Relaxed structures from a DFT study of these cases:
- N on O's site with added H near the interface of amorphous Al2O3 on amorphous In3GaZn2O8
- N on O's site near the interface of amorphous Al2O3 on amorphous In3GaZn2O8

They can include metastable forms and reference structures, such as a clean host or a free molecule. Learned potentials proposed many of the starting structures, and made any amorphous part.

A periodic cell (Al52Ga10HIn30NO157Zn20, charge +5, net moment 1 μB), relaxed in r2SCAN:
271
Lattice="11 0 0 0 11 0 0 0 26.1985" pbc="T T T"
O 0.31 10.076 0.237
O 7.527 9.381 0.283
In 8.297 3.321 0.363
In 2.583 3.821 0.536
Zn 6.765 0.113 0.695
Zn 3.487 0.413 0.704
O 5.619 7.126 0.688
O 9.233 5.013 0.965
Ga 5.791 5.232 1.039
In 9.418 9.11 0.986
In 0.034 6.063 1.064
In 3.525 7.456 1.094
O 6.019 3.112 1.226
O 1.351 7.725 1.219
O 3.903 5.23 1.406
Zn 0.02 2.695 1.574
O 3.257 9.758 1.716
O 9.214 2.15 1.917
O 3.29 2.159 1.853
Zn 1.342 9.679 1.94
O 0.949 4.31 2.237
O 9.635 7.37 2.314
O 5.907 0.036 2.456
O 0.858 0.952 2.467
Zn 8.538 5.615 2.651
O 8.94 10.312 2.728
O 6.614 5.663 2.787
In 5.289 2.055 2.851
O 3.97 7.36 3.172
Ga 10.372 0.291 3.334
Ga 2.332 1.641 3.366
Zn 4.129 5.274 3.361
In 4.31 9.568 3.499
Zn 8.791 2.719 3.68
O 0.288 9.594 3.704
Ga 10.154 8.028 3.944
O 3.674 0.58 4.137
O 9.422 4.524 4.084
In 7.313 10.614 4.051
O 7.078 1.82 4.202
O 4.758 3.64 4.203
In 0.631 4.661 4.282
In 6.54 6.978 4.489
O 6.019 9.047 4.548
O 0.537 6.963 4.59
Zn 2.58 7.221 4.58
O 10.029 1.416 4.732
O 1.738 2.721 4.742
O 2.661 5.33 4.754
O 8.598 7.838 4.944
Zn 1.364 9.585 5.347
O 3.178 8.878 5.351
In 6.284 3.159 5.605
O 7.06 5.166 5.692
Zn 3.691 0.513 6.102
In 3.192 3.859 6.052
O 5.112 6.786 6.075
O 7.901 10.534 6.132
In 9.062 4.849 6.221
Zn 1.083 1.733 6.282
O 0.128 4.809 6.338
O 4.56 2.273 6.512
In 9.127 1.139 6.586
Zn 0.149 6.835 6.569
O 1.859 10.963 6.584
O 8.102 2.97 6.749
O 10.97 8.935 6.651
In 4.686 8.533 6.958
In 8.739 8.654 6.962
Zn 5.93 5.569 7.305
O 9.339 6.652 7.479
O 4.612 10.537 7.514
O 2.051 2.885 7.618
O 10.876 1.093 7.698
Ga 0.527 10.259 7.942
O 4.266 4.647 7.96
N 1.771 6.748 8.014
O 6.843 8.684 7.973
In 6.573 10.894 8.156
O 2.078 5.679 8.306
O 8.345 0.87 8.535
In 3.968 2.54 8.612
O 5.941 1.831 8.9
O 6.854 4.956 8.893
O 9.781 9.573 8.895
In 7.747 2.962 8.951
In 0.417 2.958 9.074
O 9.593 4.035 9.08
Zn 8.64 5.775 9.106
O 4.219 8.159 9.072
O 1.607 9.793 9.41
In 3.887 10.201 9.707
H 0.13 6.413 9.845
O 3.174 1.12 9.94
In 4.651 5.222 10.006
In 6.404 8.232 10.043
Zn 2.272 7.98 10.169
O 6.007 10.299 10.211
In 9.226 0.283 10.335
O 8.393 7.287 10.35
Ga 9.896 8.369 10.289
O 10.87 1.458 10.448
O 1.841 3.701 10.401
O 0.328 7.162 10.426
O 4.578 3.267 10.643
Zn 1.422 0.364 10.664
Zn 5.926 1.784 10.933
O 7.918 1.907 10.935
O 3.005 6.319 11.002
O 5.859 6.49 11.106
Ga 3.007 2.617 11.535
O 3.207 9.198 11.618
O 9.815 9.658 11.609
In 1.514 5.112 12.001
Zn 7.847 6.389 12.102
O 2.086 1.17 12.304
In 9.053 2.878 12.343
In 4.367 7.407 12.313
O 10.73 4.036 12.479
O 7.809 4.585 12.594
O 6.058 8.633 12.575
O 5.254 1.248 12.657
Zn 5.672 10.438 12.784
O 2.989 3.917 12.855
O 9.992 1.249 13.321
O 8.566 7.654 13.385
Ga 9.875 8.989 13.357
Ga 0.825 1.367 13.616
O 0.556 8.282 13.626
In 2.379 9.418 13.588
O 3.308 7.5 13.99
O 0.984 5.587 14.063
Ga 5.866 2.06 14.198
Al 10.923 4.215 14.246
O 7.73 2.418 14.284
O 5.643 3.883 14.278
Al 7.438 4.281 14.306
Zn 3.775 4.374 14.47
In 7.037 8.45 14.578
O 6.373 10.445 14.645
O 1.24 10.857 14.55
O 0.872 2.816 14.721
Al 0.717 7.068 14.923
O 9.367 9.897 14.874
O 9.344 4.519 14.98
In 9.107 1.023 15.274
O 7.204 5.749 15.352
O 3.052 9.378 15.643
O 10.15 7.226 15.781
O 5.229 1.56 15.892
O 3.974 5.762 15.895
Al 3.579 7.629 15.865
O 5.548 7.677 15.92
Al 8.894 5.98 15.979
O 1.856 6.911 16.222
Al 6.094 0.036 16.279
O 2.956 3.512 16.259
Al 9.72 8.909 16.341
Al 1.794 10.471 16.256
Al 5.686 5.846 16.413
Al 1.173 2.614 16.521
O 8.03 8.382 16.607
O 10.326 2.049 16.696
Al 2.278 5.192 16.672
O 7.764 0.382 16.795
O 2.012 1.103 16.825
Al 4.488 2.846 16.945
O 0.557 4.32 16.925
O 0.256 9.66 16.918
O 5.68 4.162 17.206
Al 9.72 3.57 17.417
O 5.451 9.825 17.377
O 8.823 5.144 17.527
Al 6.486 8.255 17.495
O 7.981 2.864 17.822
O 3.804 7.738 17.845
O 6.545 6.397 17.97
Al 7.2 4.434 18.121
O 2.546 10.217 18.168
Al 7.847 1.211 18.361
O 4.14 1.984 18.415
O 2.462 5.289 18.419
Al 4.049 9.386 18.351
Al 2.473 1.092 18.668
O 1.357 2.566 18.706
Al 0.784 9.578 18.653
Al 2.657 6.944 18.934
Al 1.069 4.356 19.122
O 6.405 0.587 19.187
O 10.146 3.484 19.199
O 1.276 7.977 19.189
O 6.772 8.547 19.246
O 10.093 9.069 19.254
O 9.271 0.857 19.355
O 0.753 0.189 19.503
Al 10.826 1.825 19.495
O 10.992 5.724 19.51
Al 7.157 6.816 19.693
Al 4.986 1.531 19.935
O 7.438 4.724 19.874
Al 10.609 7.425 19.936
Al 9.367 5.032 19.992
O 8.865 6.802 20.041
O 4.474 9.355 20.142
Al 6.322 9.986 20.305
Al 9.405 10.322 20.251
O 3.275 0.865 20.376
O 3.396 6.76 20.52
O 5.809 2.837 20.927
O 1.85 4.254 20.855
O 5.887 6.397 20.88
O 7.912 10.195 21.092
O 0.409 1.873 21.223
Al 6.059 4.643 21.291
Al 4.768 7.762 21.277
Al 0.902 0.158 21.393
O 5.48 0.354 21.409
Al 3.727 10.479 21.477
Al 2.914 5.471 21.611
O 2.026 9.802 21.557
O 9.705 4.653 21.701
O 0.075 7.407 21.663
O 10.368 10.374 21.711
Al 1.379 3.034 22.035
O 6.103 8.772 21.983
Al 6.383 1.691 22.223
O 4.33 4.579 22.224
Al 1.658 8.111 22.382
Al 0.099 5.702 22.525
O 8.08 2.107 22.618
O 3.578 8.21 22.591
Al 7.53 9.485 22.657
O 7.106 4.743 22.814
O 1.862 6.265 22.77
Al 8.659 3.831 22.858
O 2.754 2.354 22.97
O 0.624 3.978 23.245
O 3.885 10.851 23.325
O 0.906 0.407 23.447
Al 10.444 9.978 23.41
Al 4.112 3.36 23.489
O 8.975 8.827 23.475
O 7.005 10.957 23.643
O 5.556 2.327 23.684
Al 2.553 0.828 23.864
O 0.734 8.791 23.876
O 10.089 5.837 23.997
Al 8.337 1.237 24.191
Al 6.543 5.653 24.242
O 5.016 6.398 24.208
Al 4.112 7.847 24.206
Al 5.335 10.73 24.328
Al 9.289 7.31 24.401
O 9.197 3.359 24.514
O 9.736 0.232 24.59
Al 10.895 3.997 24.816
O 7.591 6.997 24.841
O 5.349 9.037 24.84
Al 0.39 0.7 25.344
O 4.01 3.377 25.278
O 2.804 8.03 25.378
O 2.207 0.76 25.56
Al 5.66 2.574 25.596
O 6.562 4.486 25.598
Al 1.037 8.436 25.613
O 7.41 1.668 25.668
O 5.112 0.719 25.824
O 0.204 2.425 25.849
O 1.058 4.937 25.825
O 10.285 7.724 25.829
Al 6.536 8.105 25.776

A periodic cell (Al52Ga10HIn30NO157Zn20, charge +5, net moment 1 μB), relaxed in r2SCAN:
271
Lattice="11 0 0 0 11 0 0 0 26.1985" pbc="T T T"
O 0.321 10.058 0.238
O 7.546 9.361 0.289
In 8.318 3.29 0.379
In 2.611 3.818 0.54
Zn 6.772 0.087 0.691
Zn 3.494 0.403 0.695
O 5.647 7.119 0.709
O 9.258 4.965 1.024
Ga 5.83 5.224 1.04
In 0.038 6.048 1.028
In 9.431 9.083 1.005
In 3.541 7.438 1.08
O 6.044 3.086 1.229
O 1.362 7.703 1.214
O 3.942 5.215 1.406
Zn 0.043 2.656 1.563
O 3.276 9.747 1.705
O 3.318 2.147 1.85
Zn 1.364 9.661 1.934
O 9.241 2.14 1.961
O 0.984 4.279 2.196
O 9.675 7.328 2.335
O 0.885 0.926 2.468
O 5.932 10.99 2.465
Zn 8.602 5.555 2.723
O 8.971 10.286 2.74
In 5.315 2.024 2.849
O 6.667 5.631 2.791
O 3.973 7.352 3.153
Ga 10.401 0.267 3.344
Ga 2.358 1.626 3.359
Zn 4.198 5.296 3.358
In 4.341 9.547 3.48
Zn 8.851 2.698 3.735
O 0.328 9.563 3.706
Ga 10.192 8.008 3.957
O 3.712 0.576 4.124
In 7.336 10.578 4.061
O 7.105 1.801 4.178
O 4.79 3.638 4.207
O 9.52 4.5 4.208
In 0.695 4.651 4.219
In 6.627 6.937 4.498
Zn 2.605 7.215 4.585
O 6.025 9.009 4.585
O 1.771 2.721 4.73
O 2.68 5.322 4.719
O 0.538 6.916 4.662
O 10.099 1.388 4.758
O 8.624 7.853 4.935
O 3.198 8.872 5.323
Zn 1.408 9.629 5.35
In 6.326 3.131 5.594
O 7.135 5.119 5.681
In 3.3 3.855 5.99
O 5.137 6.694 6.005
Zn 3.744 0.485 6.089
O 7.948 10.512 6.104
Zn 1.131 1.701 6.282
O 0.251 4.78 6.357
In 9.085 4.768 6.372
O 4.582 2.253 6.521
In 9.173 1.076 6.606
Zn 0.189 6.954 6.623
O 10.979 9.006 6.626
O 1.917 10.968 6.612
O 8.118 2.878 6.72
In 4.82 8.502 6.837
H 0.812 4.212 6.94
In 8.785 8.652 6.965
Zn 5.975 5.549 7.307
O 9.422 6.617 7.427
O 4.7 10.488 7.43
O 1.95 3.043 7.546
O 10.916 1.074 7.722
O 4.293 4.622 7.934
O 6.909 8.658 7.899
Ga 0.522 10.245 7.995
N 1.625 6.831 8.188
In 6.581 10.875 8.218
O 2.049 5.784 8.377
O 8.369 0.821 8.552
In 3.959 2.541 8.605
O 9.651 3.987 8.801
O 7.028 4.951 8.781
O 5.942 1.838 8.94
In 7.758 2.943 8.937
O 4.37 8.053 8.924
O 9.827 9.492 8.936
Zn 8.796 5.762 9.143
In 0.405 2.881 9.159
O 1.616 9.771 9.425
In 3.874 10.047 9.582
O 3.189 0.99 9.704
In 4.396 5.33 9.948
In 6.398 8.113 9.92
O 5.988 10.178 10.195
O 8.368 7.238 10.344
In 9.23 0.236 10.369
O 1.769 3.86 10.357
Ga 9.926 8.271 10.364
O 10.918 1.355 10.475
Zn 1.925 8.098 10.457
O 4.456 3.33 10.626
Zn 1.584 0.421 10.672
O 0.274 7.085 10.651
Zn 5.86 1.871 10.935
O 7.919 1.92 10.906
O 5.782 6.434 11.045
O 2.929 6.471 10.965
Ga 2.889 2.958 11.618
O 3.173 9.263 11.631
O 9.7 9.625 11.634
In 1.216 5.406 11.836
Zn 7.792 6.409 12.111
O 2.13 1.409 12.268
In 4.342 7.408 12.288
In 8.954 2.866 12.396
O 10.669 3.984 12.387
O 5.308 1.22 12.63
O 7.732 4.596 12.599
O 6.051 8.572 12.611
Zn 5.71 10.401 12.697
O 2.856 4.328 12.805
O 9.987 1.264 13.33
O 8.554 7.626 13.435
Ga 9.832 8.994 13.376
Ga 0.823 1.444 13.57
In 2.399 9.434 13.626
O 0.54 8.388 13.704
O 0.756 5.717 13.936
O 3.326 7.528 13.997
Al 10.866 4.253 14.137
Ga 5.831 2.022 14.197
O 7.691 2.425 14.291
O 5.569 3.849 14.264
Al 7.36 4.285 14.305
Zn 3.739 4.479 14.427
O 1.325 10.965 14.514
In 7 8.456 14.59
O 6.34 10.46 14.628
O 0.862 2.905 14.678
O 9.311 4.52 14.939
Al 0.65 7.109 14.937
O 9.345 9.922 14.888
In 9.09 1.033 15.276
O 7.164 5.742 15.359
O 3.01 9.382 15.681
O 10.104 7.249 15.828
O 5.2 1.554 15.897
O 3.964 5.778 15.92
Al 8.876 5.963 15.948
Al 3.557 7.636 15.872
O 5.525 7.689 15.947
O 2.939 3.528 16.235
O 1.83 6.878 16.186
Al 1.773 10.518 16.249
Al 6.076 0.033 16.272
Al 5.669 5.863 16.439
Al 9.681 8.938 16.363
Al 1.152 2.647 16.465
O 7.986 8.443 16.618
O 10.32 2.075 16.66
Al 2.278 5.194 16.693
O 7.742 0.397 16.793
O 1.982 1.146 16.835
Al 4.47 2.86 16.929
O 0.237 9.699 16.907
O 0.562 4.317 16.993
O 5.669 4.168 17.208
Al 9.71 3.568 17.431
O 5.427 9.841 17.388
O 8.808 5.139 17.505
Al 6.462 8.274 17.508
O 7.971 2.864 17.828
O 3.769 7.755 17.851
O 6.537 6.406 17.982
Al 7.194 4.436 18.119
O 2.526 10.254 18.175
Al 7.832 1.214 18.364
O 4.128 2.009 18.412
O 2.468 5.298 18.435
Al 4.019 9.405 18.351
Al 0.768 9.593 18.643
Al 2.463 1.122 18.672
O 1.345 2.563 18.774
Al 2.643 6.954 18.949
Al 1.058 4.357 19.107
O 6.392 0.594 19.193
O 10.12 3.481 19.214
O 1.262 7.99 19.18
O 10.073 9.067 19.236
O 6.755 8.552 19.258
O 9.258 0.861 19.357
O 0.722 0.18 19.528
Al 10.815 1.83 19.527
O 10.98 5.725 19.508
Al 7.15 6.821 19.697
Al 4.976 1.543 19.929
O 7.432 4.729 19.875
Al 10.601 7.427 19.931
Al 9.36 5.034 20.005
O 8.857 6.805 20.053
O 4.461 9.364 20.145
Al 9.404 10.324 20.246
Al 6.312 9.996 20.306
O 3.273 0.876 20.378
O 3.383 6.77 20.531
O 5.807 2.843 20.927
O 1.84 4.266 20.862
O 5.879 6.4 20.885
O 7.908 10.194 21.089
O 0.391 1.863 21.257
Al 6.058 4.647 21.291
Al 4.761 7.77 21.274
Al 0.891 0.147 21.402
O 5.476 0.36 21.415
Al 3.724 10.49 21.476
Al 2.912 5.472 21.618
O 2.029 9.803 21.568
O 9.7 4.653 21.712
O 0.085 7.401 21.657
O 10.359 10.356 21.716
Al 1.385 3.031 22.03
O 6.095 8.775 21.988
Al 6.383 1.697 22.217
O 4.33 4.579 22.231
Al 1.663 8.104 22.384
Al 0.106 5.695 22.526
O 8.082 2.098 22.627
O 3.58 8.201 22.6
Al 7.532 9.474 22.649
O 7.104 4.735 22.816
O 1.864 6.262 22.785
Al 8.659 3.823 22.866
O 2.757 2.348 22.972
O 0.627 3.969 23.242
O 3.886 10.845 23.331
Al 10.44 9.957 23.411
O 0.907 0.389 23.46
Al 4.117 3.352 23.49
O 8.972 8.81 23.471
O 7.01 10.936 23.649
O 5.564 2.321 23.686
Al 2.553 0.823 23.867
O 0.73 8.774 23.88
O 10.105 5.836 24.003
Al 8.332 1.204 24.187
Al 6.55 5.638 24.25
O 5.022 6.385 24.238
Al 4.12 7.836 24.207
Al 5.339 10.715 24.326
Al 9.293 7.301 24.398
O 9.196 3.372 24.524
O 9.734 0.208 24.591
Al 10.903 3.973 24.811
O 7.6 6.98 24.846
O 5.356 9.024 24.85
Al 0.39 0.679 25.337
O 4.026 3.366 25.281
O 2.811 8.023 25.377
O 2.208 0.764 25.564
Al 5.676 2.561 25.597
O 6.583 4.471 25.606
Al 1.044 8.426 25.613
O 7.426 1.647 25.674
O 5.126 0.705 25.825
O 0.183 2.398 25.842
O 1.074 4.911 25.813
O 10.286 7.709 25.836
Al 6.548 8.091 25.779

A periodic cell (Al52Ga10HIn30NO157Zn20, charge +5, net moment 1 μB), relaxed in r2SCAN:
271
Lattice="11 0 0 0 11 0 0 0 26.1985" pbc="T T T"
O 0.312 10.061 0.236
O 7.529 9.353 0.284
In 8.31 3.287 0.359
In 2.587 3.792 0.537
Zn 6.762 0.081 0.699
Zn 3.482 0.398 0.694
O 5.625 7.099 0.694
O 9.259 4.973 0.962
Ga 5.796 5.202 1.042
In 9.418 9.083 0.995
In 0.047 6.043 1.072
In 3.525 7.423 1.083
O 6.018 3.071 1.228
O 1.353 7.708 1.222
O 3.91 5.2 1.406
Zn 0.019 2.68 1.579
O 3.251 9.741 1.69
O 3.288 2.135 1.851
O 9.217 2.116 1.923
Zn 1.34 9.665 1.94
O 0.954 4.288 2.248
O 9.643 7.335 2.32
O 0.857 0.929 2.468
O 5.906 10.966 2.47
Zn 8.572 5.561 2.652
O 8.927 10.286 2.727
O 6.645 5.622 2.773
In 5.281 2.014 2.853
O 3.966 7.339 3.154
Ga 10.362 0.271 3.324
Ga 2.329 1.623 3.368
Zn 4.116 5.252 3.363
In 4.306 9.55 3.463
Zn 8.777 2.683 3.684
O 0.282 9.571 3.697
Ga 10.151 8.006 3.95
O 3.686 0.568 4.123
O 9.422 4.48 4.102
In 7.311 10.568 4.068
O 7.06 1.779 4.189
O 4.755 3.619 4.199
In 0.624 4.622 4.295
In 6.595 6.901 4.477
Zn 2.551 7.206 4.548
O 0.517 6.936 4.619
O 5.972 9.013 4.632
O 10.016 1.383 4.73
O 2.651 5.315 4.749
O 1.741 2.692 4.752
O 8.57 7.865 4.918
O 3.167 8.871 5.286
Zn 1.353 9.574 5.351
In 6.269 3.117 5.599
O 7.087 5.106 5.7
O 5.135 6.713 6.029
Zn 3.679 0.504 6.096
In 3.192 3.861 6.064
O 7.886 10.504 6.131
Zn 1.092 1.703 6.297
O 0.136 4.747 6.349
In 9.072 4.751 6.271
O 4.544 2.246 6.512
In 9.131 1.089 6.589
Zn 0.121 6.783 6.595
O 10.946 8.939 6.637
O 1.87 10.931 6.602
In 4.874 8.581 6.679
O 8.064 2.889 6.751
In 8.759 8.632 6.974
Zn 5.95 5.53 7.301
O 9.303 6.611 7.438
O 4.634 10.47 7.461
O 2.039 2.887 7.613
O 10.874 1.057 7.698
O 4.289 4.619 7.958
O 6.881 8.676 7.98
Ga 0.515 10.224 7.962
N 1.631 6.771 8.092
In 6.561 10.878 8.173
O 2.037 5.737 8.367
O 8.35 0.806 8.542
In 3.951 2.534 8.61
O 5.928 1.817 8.914
O 9.561 3.999 8.949
O 6.863 4.933 8.918
O 4.384 8.102 8.927
O 9.839 9.495 8.945
In 7.738 2.914 8.959
In 0.404 3.003 9.038
Zn 8.695 5.758 9.119
H 3.773 7.455 9.342
O 1.611 9.806 9.438
In 3.834 10.12 9.61
O 3.198 1.039 9.803
In 4.775 5.17 10.01
In 6.521 8.243 10.091
O 5.93 10.254 10.182
In 9.276 0.246 10.324
O 1.791 3.845 10.343
O 10.877 1.49 10.424
O 8.423 7.249 10.363
Ga 9.975 8.273 10.361
Zn 1.509 0.537 10.623
Zn 1.877 8.177 10.608
O 4.524 3.242 10.672
O 0.325 7.093 10.697
O 3.107 6.507 10.772
Zn 5.866 1.711 10.924
O 7.901 1.852 10.925
O 5.907 6.492 11.112
Ga 2.911 2.946 11.602
O 3.193 9.256 11.637
O 9.757 9.645 11.62
In 1.288 5.395 11.767
Zn 7.895 6.377 12.123
O 2.119 1.42 12.272
In 9.015 2.854 12.322
In 4.367 7.383 12.277
O 10.7 4.008 12.354
O 7.768 4.566 12.559
O 6.066 8.627 12.553
O 5.27 1.223 12.673
O 2.94 4.38 12.742
Zn 5.673 10.422 12.793
O 10.011 1.272 13.327
O 8.583 7.657 13.408
Ga 9.868 9.027 13.366
Ga 0.839 1.454 13.585
In 2.433 9.463 13.638
O 0.577 8.411 13.687
O 0.807 5.736 13.882
O 3.364 7.551 13.984
Al 10.896 4.281 14.093
Ga 5.849 2.062 14.198
O 5.6 3.885 14.248
O 7.711 2.43 14.282
Al 7.41 4.287 14.277
Zn 3.757 4.493 14.412
O 1.348 10.98 14.531
In 7.032 8.441 14.582
O 0.891 2.939 14.66
O 6.358 10.427 14.656
O 9.34 4.551 14.892
Al 0.681 7.114 14.903
O 9.368 9.933 14.883
In 9.096 1.046 15.267
O 7.195 5.76 15.325
O 3.032 9.387 15.685
O 10.134 7.256 15.796
O 5.223 1.561 15.891
O 3.988 5.785 15.911
Al 8.906 5.97 15.93
Al 3.581 7.639 15.872
O 5.549 7.692 15.936
O 2.963 3.537 16.218
O 1.851 6.877 16.161
Al 6.094 0.038 16.284
Al 1.795 10.526 16.267
Al 1.167 2.659 16.446
Al 5.699 5.862 16.416
Al 9.708 8.941 16.353
O 10.338 2.09 16.636
O 8.016 8.435 16.611
Al 2.299 5.2 16.69
O 7.761 0.399 16.793
O 1.994 1.162 16.838
Al 4.489 2.865 16.924
O 0.255 9.703 16.91
O 0.586 4.32 16.997
O 5.696 4.169 17.186
Al 9.729 3.566 17.437
O 5.443 9.839 17.389
O 8.825 5.133 17.476
Al 6.486 8.274 17.502
O 7.989 2.862 17.828
O 3.78 7.757 17.844
O 6.558 6.405 17.966
Al 7.214 4.437 18.108
O 2.539 10.261 18.167
Al 7.848 1.213 18.366
O 4.144 2.019 18.407
O 2.486 5.302 18.432
Al 4.033 9.405 18.351
Al 2.477 1.132 18.676
Al 0.779 9.598 18.651
O 1.359 2.568 18.791
Al 2.658 6.956 18.951
Al 1.073 4.361 19.106
O 6.404 0.591 19.187
O 10.13 3.481 19.215
O 1.276 7.992 19.177
O 10.087 9.068 19.239
O 6.77 8.548 19.252
O 9.273 0.86 19.358
O 0.737 0.183 19.536
Al 10.829 1.832 19.538
O 10.988 5.727 19.496
Al 7.162 6.816 19.692
Al 4.991 1.542 19.924
O 7.447 4.732 19.864
Al 10.613 7.426 19.93
Al 9.373 5.033 20.011
O 8.869 6.804 20.053
O 4.47 9.36 20.142
Al 9.412 10.322 20.249
Al 6.322 9.989 20.307
O 3.292 0.875 20.368
O 3.392 6.768 20.533
O 5.819 2.841 20.921
O 1.835 4.276 20.869
O 5.886 6.395 20.877
O 7.916 10.191 21.089
O 0.391 1.865 21.267
Al 6.062 4.644 21.29
Al 4.769 7.765 21.277
Al 0.891 0.148 21.419
O 5.486 0.356 21.41
Al 3.731 10.491 21.473
Al 2.918 5.473 21.624
O 2.035 9.806 21.567
O 9.712 4.647 21.714
O 0.098 7.395 21.654
O 10.362 10.349 21.721
Al 1.382 3.037 22.038
O 6.104 8.77 21.98
Al 6.383 1.696 22.218
O 4.333 4.571 22.224
Al 1.67 8.108 22.388
Al 0.117 5.695 22.534
O 8.082 2.09 22.625
O 3.586 8.204 22.599
Al 7.538 9.469 22.65
O 7.11 4.73 22.812
O 1.876 6.266 22.794
Al 8.663 3.815 22.862
O 2.758 2.344 22.965
O 0.638 3.975 23.258
O 3.889 10.847 23.327
Al 10.441 9.954 23.419
O 0.907 0.389 23.455
Al 4.115 3.349 23.489
O 8.975 8.803 23.476
O 5.561 2.318 23.683
O 7.008 10.925 23.65
Al 2.554 0.822 23.864
O 0.735 8.775 23.88
O 10.109 5.832 24.006
Al 8.325 1.196 24.187
Al 6.548 5.627 24.25
O 5.02 6.373 24.218
Al 4.112 7.82 24.208
Al 5.337 10.702 24.328
Al 9.291 7.292 24.409
O 9.198 3.367 24.517
O 9.734 0.21 24.591
Al 10.895 3.995 24.822
O 7.595 6.971 24.847
O 5.346 9.011 24.846
Al 0.386 0.689 25.344
O 4.014 3.355 25.278
O 2.801 8.004 25.376
O 2.203 0.767 25.559
Al 5.664 2.55 25.598
O 6.567 4.458 25.605
Al 1.036 8.419 25.617
O 7.413 1.64 25.668
O 5.117 0.693 25.825
O 1.071 4.92 25.834
O 10.286 7.707 25.837
Al 6.536 8.078 25.779
O 0.189 2.412 25.853
